Computed values

With r2SCAN on r2SCAN+rVV10 geometries, we obtain for an Al atom (in AlClH2N; bonded to N and Cl, and to 3 N of the surface) of the adsorbed product of the step N-AlMeCl* + NH3 → N-AlCl(NH2)* + CH4 (earlier: AlMe2Cl monomer binds at N-H and loses Me as CH4) on (0001) face of beta-Si3N4 bearing 6.0 NH2 and 6.0 NH species per square nanometre (θ = 0.67 nm⁻²) (remark: the product may have lower forms) an Al Bader charge (ground state) of 2.43 e, a final-state Bader charge of Al, including the core-hole charge of 2.68 e and an extra electrons in the adsorbate's Bader volumes with the core hole relative to the ground state (overestimate of charge transfer) of 0.47.
Calculations on a surface Al atom (bonded to 6 Al, and to C of the adsorbate; 0.6 Å above the adsorbate-free surface's top heavy atom) beside reacted InMe3 (split into C2H6In (on Al) and CH3 (on Al)) on bare Al(111) (coverage 0.91 per nm²) with r2SCAN on r2SCAN+rVV10 geometries (remark: other products may be lower) yield an Al Bader charge (ground state) of 1.00 e and a final-state Bader charge of Al, including the core-hole charge of -0.25 e.
With r2SCAN on r2SCAN+rVV10 geometries, we obtain for an Al atom (bonded to 3 C, and to O of the surface) of intact adsorbed AlEt3 on Mo(110)-(2×1) with 0.5 ML of O in threefold hollow sites (θ = 0.89 nm⁻²) (remark: at best metastable, as a reacted form is lower) an Al Bader charge (ground state) of 2.31 e, a final-state Bader charge of Al, including the core-hole charge of 2.35 e and an extra electrons in the adsorbate's Bader volumes with the core hole relative to the ground state (overestimate of charge transfer) of 0.56.
With r2SCAN on r2SCAN+rVV10 geometries, we obtain for a surface Al atom (bonded to 6 Ru and 3 Al, and to S of the adsorbate; 0.2 Å below the adsorbate-free surface's top heavy atom) beside intact adsorbed thiophene on bare RuAl(110) (coverage 1.00 per nm²) (remark: at best metastable, as a reacted form is lower) an Al Bader charge (ground state) of 2.06 e and a final-state Bader charge of Al, including the core-hole charge of 0.82 e.
Calculations on interstitial Al diffusion in WN (space group Pm-3m, No. 221) with DFT (r2SCAN) (remark: a structure wasn't relaxed in its final electronic state) yield a QTAIM (Bader) net atomic charge of Al at the saddle point of 2.55 e, a local magnetic moment on Al in the transition state of 0.01 Bohr magnetons, a defect relaxation volume in the saddle-point configuration of 17.1 Å³ and a minimum Al-N distance at the transition state of 1.84 angstrom.
With DFT (r2SCAN), we obtain for an Al-on-Ga substitution neighboring the O vacancy in InGaZnO4 (space group P2/m, No. 10) (Ga and Zn ordered in rows, charge 0, on the O site with 2 Ga at 1.88 to 2.15 Å and 2 Zn at 1.97 Å, atom: Al with 4 O at 1.76 to 1.78 Å, part of the defect) (remark: the vacancy's electrons may be shared out unevenly) a net Bader charge on Al in the ground state of 2.48 e.
With r2SCAN on r2SCAN+rVV10 geometries, we obtain for a surface Al atom (bonded to 4 O, and to C of the adsorbate; 1.7 Å below the adsorbate-free surface's top heavy atom) beside intact adsorbed 1,3-dimethylimidazol-2-ylidene on amorphous Al2O3 with 7.2 OH per nm² (coverage 0.90 per nm²) (remark: one small patch, and a learned potential made the glass; the surface is metastable, as it has a lower form) an Al Bader charge (ground state) of 2.50 e and a final-state Bader charge of Al, including the core-hole charge of 2.87 e.
Calculations on an Al-on-N antisite in AlN (defect charge of +2) with DFT (r2SCAN) (remark: leaves out electrons in basins with no nucleus) yield a Bader atomic charge at a single Al site (distance to defect centre: 0.5 Å) of 0.38 e, a Bader atomic charge at a single Al site (distance to defect centre: 2.2 Å) of 2.24 e, a Bader charge on a single Al atom at 2.3 Å from the defect centre, the lower of 2 distinct values there of 2.20 e, a net Bader charge of one aluminum atom located 2.3 Å from the center of the defect, for the higher-valued of 2 kinds of site there of 2.26 e, a Bader charge on a single N atom at 2.5 Å from the defect centre, the lower of 2 distinct values there of -2.48 e and a net Bader charge of one nitrogen atom located 2.5 Å from the center of the defect, for the higher-valued of 2 kinds of site there of -2.41 e.